First-principles data

amorphous mixed oxide of indium, gallium and zinc in the atomic proportions 3:2:1, O atom (neighbours Ga at 1.85 Å (which has 4 O), Zn at 1.95 Å (4 O), In at 2.16 Å (5 O)), sample 1, generated by quenching, no defect introduced, smeared by 1 eV, energy axis anchored to the peak position measured for ZnO | LAK with a full core hole on r2SCAN geometries (remark: such values missed their lab check; a learned potential made the glass) | onset of the O K-edge absorption (where the cross-section reaches 0.25 Mb) 531.42 eV | centroid of the O K-edge absorption (over 528 to 548 eV) 538.45 eV | peak energy of the O K-edge absorption (1st of 5 peaks) 532.5 eV | peak energy of the O K-edge absorption (2nd of 5 peaks) 534.1 eV | peak energy of the O K-edge absorption (3rd of 5 peaks) 538.1 eV | peak energy of the O K-edge absorption (4th of 5 peaks) 540.0 eV
amorphous In-Zn-O with In:Zn = 1:2, O atom (neighbours Zn at 2.04 Å (which has 4 O), In at 2.12 Å (5 O), In at 2.16 Å (6 O), In at 2.25 Å (6 O)), sample 1, generated by quenching, no defect introduced, smeared by 1 eV, energy axis anchored to the peak position measured for ZnO | r2SCAN with a full core hole (remark: such values missed their lab check; a learned potential made the glass) | onset of the O K-edge absorption (where the cross-section reaches 0.25 Mb) 531.74 eV | centroid of the O K-edge absorption (over 528 to 548 eV) 538.19 eV | peak energy of the O K-edge absorption (1st of 2 peaks) 534.0 eV | peak energy of the O K-edge absorption (2nd of 2 peaks) 538.1 eV
amorphous Ga-Zn-O with Ga:Zn = 1:5, O atom (neighbours Ga at 1.80 Å (which has 4 O), Zn at 1.89 Å (4 O), Zn at 1.90 Å (4 O)), sample 3, generated by quenching, no defect introduced, smeared by 1 eV, energy axis anchored to the peak position measured for ZnO | r2SCAN with a full core hole (remark: such values missed their lab check; a learned potential made the glass) | onset of the O K-edge absorption (where the cross-section reaches 0.25 Mb) 532.42 eV | centroid of the O K-edge absorption (over 528 to 548 eV) 538.81 eV | peak energy of the O K-edge absorption (1st of 2 peaks) 535.9 eV | peak energy of the O K-edge absorption (2nd of 2 peaks) 545.4 eV
amorphous mixed oxide of indium, gallium and zinc in the atomic proportions 1:1:2, O atom (neighbours Ga at 1.87 Å (which has 4 O), Zn at 1.90 Å (3 O), Zn at 2.00 Å (4 O), Zn at 2.38 Å (4 O)), sample 5, generated by quenching, no defect introduced, smeared by 1 eV, energy axis anchored to the peak position measured for ZnO | LAK with a full core hole on r2SCAN geometries (remark: such values missed their lab check; a learned potential made the glass) | onset of the O K-edge absorption (where the cross-section reaches 0.25 Mb) 532.63 eV | centroid of the O K-edge absorption (over 528 to 548 eV) 538.38 eV | peak energy of the O K-edge absorption (1st of 2 peaks) 535.2 eV | peak energy of the O K-edge absorption (2nd of 2 peaks) 546.0 eV
amorphous In-Ga-O with In:Ga = 1:1, O atom (neighbours Ga at 1.90 Å (which has 5 O), In at 2.13 Å (5 O), In at 2.14 Å (6 O), In at 2.38 Å (7 O)), sample 8, generated by quenching, no defect introduced, smeared by 1 eV, energy axis anchored to the peak position measured for ZnO | LAK with a full core hole on r2SCAN geometries (remark: such values missed their lab check; a learned potential made the glass) | onset of the O K-edge absorption (where the cross-section reaches 0.25 Mb) 531.90 eV | centroid of the O K-edge absorption (over 528 to 548 eV) 538.53 eV | peak energy of the O K-edge absorption (1st of 2 peaks) 533.9 eV | peak energy of the O K-edge absorption (2nd of 2 peaks) 538.2 eV
amorphous In-Zn-O with In:Zn = 1:5, O atom (neighbours Zn at 1.92 Å (which has 5 O), Zn at 1.93 Å (4 O), Zn at 1.95 Å (4 O), Zn at 2.06 Å (5 O)), sample 1, generated by quenching, no defect introduced, smeared by 1 eV, energy axis anchored to the peak position measured for ZnO | r2SCAN with half a core hole (remark: such values missed their lab check; a learned potential made the glass) | onset of the O K-edge absorption (where the cross-section reaches 0.25 Mb) 532.35 eV | centroid of the O K-edge absorption (over 528 to 548 eV) 539.10 eV | peak energy of the O K-edge absorption (1st of 3 peaks) 536.4 eV | peak energy of the O K-edge absorption (2nd of 3 peaks) 538.5 eV | peak energy of the O K-edge absorption (3rd of 3 peaks) 542.9 eV
amorphous In-Zn oxide (In:Zn = 2:1), O atom (neighbours Zn at 2.06 Å (which has 4 O), In at 2.12 Å (5 O), In at 2.16 Å (5 O), In at 2.52 Å (6 O); 1.9 Å from the defect) at an O vacancy (charge +2; the missing O was bonded to 3 In; nearest metals In at 1.9 Å, In at 2.2 Å, In at 2.5 Å, In at 3.0 Å and In at 3.2 Å), 1 eV broadening, energy scale calibrated to ZnO's measured peak | LAK with a full core hole on r2SCAN geometries (remark: such values missed their lab check; a learned potential made the glass) | onset of the O K-edge absorption (where the cross-section reaches 0.25 Mb) 531.07 eV | centroid of the O K-edge absorption (over 528 to 548 eV) 538.21 eV | peak energy of the O K-edge absorption (1st of 4 peaks) 532.6 eV | peak energy of the O K-edge absorption (2nd of 4 peaks) 535.3 eV | peak energy of the O K-edge absorption (3rd of 4 peaks) 542.1 eV | peak energy of the O K-edge absorption (4th of 4 peaks) 546.2 eV
amorphous Ga-Zn-O with Ga:Zn = 1:1, mean spectrum of 8 random O atoms, sample 5, generated by quenching, no defect introduced, smeared by 1 eV, energy axis anchored to the peak position measured for ZnO | r2SCAN with half a core hole (remark: such values missed their lab check; a learned potential made the glass) | onset of the O K-edge absorption (where the cross-section reaches 0.25 Mb) 532.48 eV | centroid of the O K-edge absorption (over 528 to 548 eV) 539.17 eV | peak energy of the O K-edge absorption (the only peak) 537.3 eV
low-density amorphous InGaZnO4 (5.53 g/cm³), O atom (neighbours Ga at 1.83 Å (which has 4 O), Ga at 1.85 Å (4 O), Zn at 2.06 Å (4 O)), sample 8, generated by quenching, no defect introduced, smeared by 1 eV, energy axis anchored to the peak position measured for ZnO | LAK with a full core hole on r2SCAN geometries (remark: such values missed their lab check; a learned potential made the glass) | onset of the O K-edge absorption (where the cross-section reaches 0.25 Mb) 532.41 eV | centroid of the O K-edge absorption (over 528 to 548 eV) 538.69 eV | peak energy of the O K-edge absorption (1st of 3 peaks) 534.4 eV | peak energy of the O K-edge absorption (2nd of 3 peaks) 537.6 eV | peak energy of the O K-edge absorption (3rd of 3 peaks) 545.2 eV
amorphous Ga-Zn-O with Ga:Zn = 5:1, O atom (of a hydroxyl; neighbours Ga at 1.86 Å (which has 5 O), Ga at 1.94 Å (5 O); H at 0.997 Å; 1.0 Å from the defect) at interstitial H (charge +1; as a hydroxyl; nearest metals Ga at 2.3 Å, Ga at 2.3 Å, Ga at 2.5 Å, Ga at 3.3 Å and Ga at 3.3 Å), broadening = 1 eV, energy calibrated to expt. ZnO peak | r2SCAN with half a core hole (remark: such values missed their lab check; a learned potential made the glass) | onset of the O K-edge absorption (where the cross-section reaches 0.25 Mb) 534.36 eV | centroid of the O K-edge absorption (over 528 to 548 eV) 540.96 eV | peak energy of the O K-edge absorption (1st of 3 peaks) 536.1 eV | peak energy of the O K-edge absorption (2nd of 3 peaks) 542.2 eV | peak energy of the O K-edge absorption (3rd of 3 peaks) 546.3 eV
amorphous mixed oxide of indium, gallium and zinc in the atomic proportions 2:1:1, O atom (neighbours Ga at 1.80 Å (which has 4 O), In at 2.05 Å (6 O), In at 2.16 Å (6 O); 2.2 Å from the defect) at an O vacancy (charge +2; the missing O was bonded to 1 In and 2 Ga; nearest metals Ga at 2.3 Å, In at 2.5 Å, Ga at 2.6 Å, In at 3.1 Å and In at 3.6 Å), broadening = 1 eV, energy calibrated to expt. ZnO peak | r2SCAN with a full core hole (remark: such values missed their lab check; a learned potential made the glass) | onset of the O K-edge absorption (where the cross-section reaches 0.25 Mb) 532.31 eV | centroid of the O K-edge absorption (over 528 to 548 eV) 538.46 eV | peak energy of the O K-edge absorption (1st of 2 peaks) 534.4 eV | peak energy of the O K-edge absorption (2nd of 2 peaks) 545.7 eV
amorphous mixed oxide of indium, gallium and zinc in the atomic proportions 3:1:2, O atom (neighbours In at 2.07 Å (which has 6 O), In at 2.13 Å (6 O), In at 2.15 Å (6 O)), sample 5, generated by quenching, no defect introduced, smeared by 1 eV, energy axis anchored to the peak position measured for ZnO | r2SCAN with a full core hole (remark: such values missed their lab check; a learned potential made the glass) | onset of the O K-edge absorption (where the cross-section reaches 0.25 Mb) 531.21 eV | centroid of the O K-edge absorption (over 528 to 548 eV) 537.92 eV | peak energy of the O K-edge absorption (1st of 2 peaks) 533.0 eV | peak energy of the O K-edge absorption (2nd of 2 peaks) 538.0 eV
amorphous mixed oxide of indium, gallium and zinc in the atomic proportions 2:3:1, mean spectrum of 8 random O atoms, sample 6, generated by quenching, no defect introduced, smeared by 1 eV, energy axis anchored to the peak position measured for ZnO | LAK with a full core hole on r2SCAN geometries (remark: such values missed their lab check; a learned potential made the glass) | onset of the O K-edge absorption (where the cross-section reaches 0.25 Mb) 532.18 eV | centroid of the O K-edge absorption (over 528 to 548 eV) 538.47 eV | peak energy of the O K-edge absorption (the only peak) 534.9 eV
amorphous In-Ga-O with In:Ga = 1:2, O atom (neighbours Ga at 1.86 Å (which has 4 O), Ga at 1.96 Å (5 O), Ga at 2.17 Å (5 O), In at 2.28 Å (7 O)), sample 1, generated by quenching, no defect introduced, smeared by 1 eV, energy axis anchored to the peak position measured for ZnO | LAK with a full core hole on r2SCAN geometries (remark: such values missed their lab check; a learned potential made the glass) | onset of the O K-edge absorption (where the cross-section reaches 0.25 Mb) 532.72 eV | centroid of the O K-edge absorption (over 528 to 548 eV) 538.84 eV | peak energy of the O K-edge absorption (1st of 4 peaks) 534.2 eV | peak energy of the O K-edge absorption (2nd of 4 peaks) 536.3 eV | peak energy of the O K-edge absorption (3rd of 4 peaks) 538.3 eV | peak energy of the O K-edge absorption (4th of 4 peaks) 543.6 eV
amorphous mixed oxide of indium, gallium and zinc in the atomic proportions 2:1:3, O atom (neighbours Ga at 1.95 Å (which has 5 O), Zn at 2.11 Å (3 O), In at 2.34 Å (5 O), In at 2.36 Å (6 O), In at 2.46 Å (5 O); 2.1 Å from the defect) at an O vacancy (charge 0; the missing O was bonded to 2 In and 1 Zn; nearest metals Zn at 1.3 Å, In at 2.1 Å, In at 2.2 Å, Ga at 2.9 Å and Ga at 3.0 Å), broadening = 1 eV, energy calibrated to expt. ZnO peak | r2SCAN with half a core hole (remark: such values missed their lab check; a learned potential made the glass) | onset of the O K-edge absorption (where the cross-section reaches 0.25 Mb) 531.24 eV | centroid of the O K-edge absorption (over 528 to 548 eV) 538.57 eV | peak energy of the O K-edge absorption (1st of 4 peaks) 532.8 eV | peak energy of the O K-edge absorption (2nd of 4 peaks) 534.6 eV | peak energy of the O K-edge absorption (3rd of 4 peaks) 537.8 eV | peak energy of the O K-edge absorption (4th of 4 peaks) 545.7 eV
amorphous mixed oxide of indium, gallium and zinc in the atomic proportions 1:2:1, O atom (neighbours Ga at 1.75 Å (which has 3 O), Zn at 1.98 Å (4 O), In at 2.25 Å (6 O); 3.41 Å from the defect) at an O vacancy (charge +2; the missing O was bonded to 2 In and 1 Ga; nearest metals Ga at 2.4 Å, In at 2.4 Å, In at 2.4 Å, Zn at 3.0 Å and In at 3.6 Å), broadening = 1 eV, energy calibrated to expt. ZnO peak | r2SCAN with a full core hole (remark: such values missed their lab check; a learned potential made the glass) | onset of the O K-edge absorption (where the cross-section reaches 0.25 Mb) 530.47 eV | centroid of the O K-edge absorption (over 528 to 548 eV) 538.20 eV | peak energy of the O K-edge absorption (1st of 4 peaks) 531.0 eV | peak energy of the O K-edge absorption (2nd of 4 peaks) 534.6 eV | peak energy of the O K-edge absorption (3rd of 4 peaks) 537.9 eV | peak energy of the O K-edge absorption (4th of 4 peaks) 543.8 eV
amorphous mixed oxide of indium, gallium and zinc in the atomic proportions 1:3:6, O atom (of a hydroxyl; neighbours Zn at 2.01 Å (which has 4 O), Zn at 2.01 Å (4 O), Ga at 2.03 Å (5 O); H at 0.997 Å; 1.0 Å from the defect) at interstitial H (charge +1; as a hydroxyl; nearest metals Zn at 2.3 Å, Zn at 2.4 Å, Ga at 2.5 Å, Zn at 2.6 Å and Ga at 2.7 Å), broadening = 1 eV, energy calibrated to expt. ZnO peak | LAK with a full core hole on r2SCAN geometries (remark: such values missed their lab check; a learned potential made the glass) | onset of the O K-edge absorption (where the cross-section reaches 0.25 Mb) 533.92 eV | centroid of the O K-edge absorption (over 528 to 548 eV) 539.89 eV | peak energy of the O K-edge absorption (1st of 2 peaks) 536.9 eV | peak energy of the O K-edge absorption (2nd of 2 peaks) 539.4 eV
amorphous In-Ga-O with In:Ga = 3:1, O atom (neighbours Ga at 1.86 Å (which has 4 O), In at 2.23 Å (5 O), In at 2.26 Å (6 O), In at 2.59 Å (6 O); 2.4 Å from the defect) at an O vacancy (charge +2; the missing O was bonded to 3 In and 1 Ga; nearest metals In at 1.9 Å, In at 2.2 Å, Ga at 2.4 Å, In at 2.6 Å and In at 3.3 Å), broadening = 1 eV, energy calibrated to expt. ZnO peak | r2SCAN with half a core hole (remark: such values missed their lab check; a learned potential made the glass) | onset of the O K-edge absorption (where the cross-section reaches 0.25 Mb) 531.73 eV | centroid of the O K-edge absorption (over 528 to 548 eV) 538.29 eV | peak energy of the O K-edge absorption (1st of 3 peaks) 533.9 eV | peak energy of the O K-edge absorption (2nd of 3 peaks) 539.3 eV | peak energy of the O K-edge absorption (3rd of 3 peaks) 546.9 eV
amorphous mixed oxide of indium, gallium and zinc in the atomic proportions 1:4:1, O atom (of those within 4 Å) whose 1s level changes most at an O vacancy (charge +2) | LAK with a full core hole on r2SCAN geometries (remark: such values missed their lab check; a learned potential made the glass; most sites include a lasting rearrangement of the glass) | onset of the O K-edge absorption (where the cross-section reaches 0.25 Mb, with 1 eV broadening, calibrated to ZnO's measured peak, mean over the 3 sites where it's bonded to 1 Ga and 2 Zn) 531.83 eV | onset of the O K-edge absorption (where the cross-section reaches 0.25 Mb, with 1 eV broadening, calibrated to ZnO's measured peak, mean over the 3 sites where it's bonded to 2 In and 2 Ga) 531.88 eV | onset of the O K-edge absorption (where the cross-section reaches 0.25 Mb, with 1 eV broadening, calibrated to ZnO's measured peak, mean over the 5 sites where it's bonded to 1 In and 2 Ga) 531.82 eV | onset of the O K-edge absorption (where the cross-section reaches 0.25 Mb, with 1 eV broadening, calibrated to ZnO's measured peak, mean over the 3 sites where it's bonded to 1 In, 1 Ga and 1 Zn) 531.61 eV | centroid of the O K-edge absorption (over 528 to 548 eV, with 1 eV broadening, calibrated to ZnO's measured peak, mean over 34 sites) 538.61 eV | centroid of the O K-edge absorption (over 528 to 548 eV, with 1 eV broadening, calibrated to ZnO's measured peak, lowest of 34 sites) 537.96 eV
amorphous In-Ga oxide (In:Ga = 2:1), O atom (neighbours Ga at 1.90 Å (which has 5 O), Ga at 2.01 Å (5 O), In at 2.10 Å (6 O), In at 2.33 Å (6 O)), defect-free, quenched sample 8, 1 eV broadening, energy scale calibrated to ZnO's measured peak | r2SCAN with a full core hole (remark: such values missed their lab check; a learned potential made the glass) | onset of the O K-edge absorption (where the cross-section reaches 0.25 Mb) 532.51 eV | centroid of the O K-edge absorption (over 528 to 548 eV) 538.75 eV | peak energy of the O K-edge absorption (1st of 2 peaks) 534.7 eV | peak energy of the O K-edge absorption (2nd of 2 peaks) 541.1 eV
amorphous mixed oxide of indium, gallium and zinc in the atomic proportions 4:2:3, O atom (neighbours Ga at 1.90 Å (which has 4 O), Zn at 2.06 Å (4 O), In at 2.10 Å (4 O), In at 2.29 Å (5 O); 2.2 Å from the defect) at an O vacancy (charge +2; the missing O was bonded to 2 In, 1 Ga and 1 Zn; nearest metals In at 2.1 Å, Zn at 2.3 Å, Ga at 2.5 Å, In at 2.7 Å and In at 3.4 Å), broadening = 1 eV, energy calibrated to expt. ZnO peak | r2SCAN with half a core hole (remark: such values missed their lab check; a learned potential made the glass) | onset of the O K-edge absorption (where the cross-section reaches 0.25 Mb) 531.85 eV | centroid of the O K-edge absorption (over 528 to 548 eV) 538.69 eV | peak energy of the O K-edge absorption (1st of 4 peaks) 534.5 eV | peak energy of the O K-edge absorption (2nd of 4 peaks) 536.5 eV | peak energy of the O K-edge absorption (3rd of 4 peaks) 539.1 eV | peak energy of the O K-edge absorption (4th of 4 peaks) 542.4 eV
amorphous mixed oxide of indium, gallium and zinc in the atomic proportions 2:1:2, O atom (of a hydroxyl; neighbours Ga at 1.96 Å (which has 5 O), In at 2.26 Å (6 O), In at 2.26 Å (6 O); H at 1.004 Å; 1.0 Å from the defect) at interstitial H (charge +1; as a hydroxyl; nearest metals Ga at 2.5 Å, Ga at 2.5 Å, Zn at 2.6 Å, In at 2.7 Å and In at 2.7 Å), broadening = 1 eV, energy calibrated to expt. ZnO peak | r2SCAN with half a core hole (remark: such values missed their lab check; a learned potential made the glass; includes a lasting rearrangement of the glass) | onset of the O K-edge absorption (where the cross-section reaches 0.25 Mb) 533.58 eV | centroid of the O K-edge absorption (over 528 to 548 eV) 540.17 eV | peak energy of the O K-edge absorption (1st of 2 peaks) 537.3 eV | peak energy of the O K-edge absorption (2nd of 2 peaks) 540.6 eV
amorphous mixed oxide of indium, gallium and zinc in the atomic proportions 5:1:6, O atom (neighbours Zn at 1.98 Å (which has 5 O), Zn at 2.02 Å (4 O), In at 2.20 Å (6 O), In at 2.33 Å (5 O)), sample 5, generated by quenching, no defect introduced, smeared by 1 eV, energy axis anchored to the peak position measured for ZnO | LAK with a full core hole on r2SCAN geometries (remark: such values missed their lab check; a learned potential made the glass) | onset of the O K-edge absorption (where the cross-section reaches 0.25 Mb) 531.95 eV | centroid of the O K-edge absorption (over 528 to 548 eV) 538.19 eV | peak energy of the O K-edge absorption (1st of 3 peaks) 533.8 eV | peak energy of the O K-edge absorption (2nd of 3 peaks) 538.8 eV | peak energy of the O K-edge absorption (3rd of 3 peaks) 542.2 eV
amorphous Ga-Zn oxide (Ga:Zn = 1:2), O atom (neighbours Zn at 1.93 Å (which has 4 O), Ga at 2.00 Å (5 O), Zn at 2.01 Å (4 O), Zn at 2.04 Å (5 O)), defect-free, quenched sample 5, 1 eV broadening, energy scale calibrated to ZnO's measured peak | LAK with a full core hole on r2SCAN geometries (remark: such values missed their lab check; a learned potential made the glass) | onset of the O K-edge absorption (where the cross-section reaches 0.25 Mb) 531.82 eV | centroid of the O K-edge absorption (over 528 to 548 eV) 538.82 eV | peak energy of the O K-edge absorption (1st of 4 peaks) 534.9 eV | peak energy of the O K-edge absorption (2nd of 4 peaks) 538.3 eV | peak energy of the O K-edge absorption (3rd of 4 peaks) 541.4 eV | peak energy of the O K-edge absorption (4th of 4 peaks) 547.1 eV
amorphous mixed oxide of indium, gallium and zinc in the atomic proportions 1:1:4, O atom (neighbours Ga at 1.86 Å (which has 4 O), Zn at 1.95 Å (4 O), Zn at 1.95 Å (4 O)), sample 5, generated by quenching, no defect introduced, smeared by 1 eV, energy axis anchored to the peak position measured for ZnO | r2SCAN with half a core hole (remark: such values missed their lab check; a learned potential made the glass) | onset of the O K-edge absorption (where the cross-section reaches 0.25 Mb) 532.05 eV | centroid of the O K-edge absorption (over 528 to 548 eV) 538.78 eV | peak energy of the O K-edge absorption (1st of 2 peaks) 534.5 eV | peak energy of the O K-edge absorption (2nd of 2 peaks) 537.2 eV
amorphous In-Zn-O with In:Zn = 1:3, O atom (neighbours Zn at 1.94 Å (which has 4 O), Zn at 1.95 Å (4 O), Zn at 1.98 Å (4 O), Zn at 2.10 Å (4 O)), sample 6, generated by quenching, no defect introduced, smeared by 1 eV, energy axis anchored to the peak position measured for ZnO | r2SCAN with a full core hole (remark: such values missed their lab check; a learned potential made the glass) | onset of the O K-edge absorption (where the cross-section reaches 0.25 Mb) 531.94 eV | centroid of the O K-edge absorption (over 528 to 548 eV) 538.65 eV | peak energy of the O K-edge absorption (1st of 2 peaks) 535.1 eV | peak energy of the O K-edge absorption (2nd of 2 peaks) 536.8 eV
Ga2O3 in the amorphous phase, O atom (neighbours Ga at 1.83 Å (which has 4 O), Ga at 1.92 Å (4 O), Ga at 1.98 Å (5 O); 1.82 Å from the defect) at an O vacancy (charge +2; the missing O was bonded to 3 Ga; nearest metals Ga at 2.0 Å, Ga at 2.2 Å, Ga at 2.6 Å, Ga at 3.1 Å and Ga at 3.4 Å), broadening = 1 eV, energy calibrated to expt. ZnO peak | r2SCAN with a full core hole (remark: such values missed their lab check; a learned potential made the glass) | onset of the O K-edge absorption (where the cross-section reaches 0.25 Mb) 532.60 eV | centroid of the O K-edge absorption (over 528 to 548 eV) 538.76 eV | peak energy of the O K-edge absorption (1st of 3 peaks) 534.1 eV | peak energy of the O K-edge absorption (2nd of 3 peaks) 538.9 eV | peak energy of the O K-edge absorption (3rd of 3 peaks) 545.8 eV
amorphous In-Ga-Zn oxide (In:Ga:Zn = 10:1:1), O atom (neighbours Ga at 1.87 Å (which has 4 O), Ga at 1.88 Å (4 O), In at 2.07 Å (4 O)), defect-free, quenched sample 6, 1 eV broadening, energy scale calibrated to ZnO's measured peak | r2SCAN with a full core hole (remark: such values missed their lab check; a learned potential made the glass) | onset of the O K-edge absorption (where the cross-section reaches 0.25 Mb) 532.33 eV | centroid of the O K-edge absorption (over 528 to 548 eV) 538.52 eV | peak energy of the O K-edge absorption (1st of 3 peaks) 535.8 eV | peak energy of the O K-edge absorption (2nd of 3 peaks) 538.5 eV | peak energy of the O K-edge absorption (3rd of 3 peaks) 546.9 eV
amorphous In-Ga-O with In:Ga = 1:5, O atom (neighbours Ga at 1.86 Å (which has 4 O), Ga at 1.87 Å (4 O), Ga at 1.94 Å (5 O)), sample 3, generated by quenching, no defect introduced, smeared by 1 eV, energy axis anchored to the peak position measured for ZnO | r2SCAN with half a core hole (remark: such values missed their lab check; a learned potential made the glass) | onset of the O K-edge absorption (where the cross-section reaches 0.25 Mb) 532.92 eV | centroid of the O K-edge absorption (over 528 to 548 eV) 539.23 eV | peak energy of the O K-edge absorption (1st of 3 peaks) 536.4 eV | peak energy of the O K-edge absorption (2nd of 3 peaks) 538.3 eV | peak energy of the O K-edge absorption (3rd of 3 peaks) 543.8 eV
amorphous In-Zn-O with In:Zn = 5:1, O atom (neighbours Zn at 2.07 Å (which has 5 O), In at 2.08 Å (5 O), In at 2.10 Å (6 O), In at 2.20 Å (6 O)), sample 1, generated by quenching, no defect introduced, smeared by 1 eV, energy axis anchored to the peak position measured for ZnO | LAK with a full core hole on r2SCAN geometries (remark: such values missed their lab check; a learned potential made the glass) | onset of the O K-edge absorption (where the cross-section reaches 0.25 Mb) 531.29 eV | centroid of the O K-edge absorption (over 528 to 548 eV) 538.79 eV | peak energy of the O K-edge absorption (1st of 2 peaks) 532.9 eV | peak energy of the O K-edge absorption (2nd of 2 peaks) 539.0 eV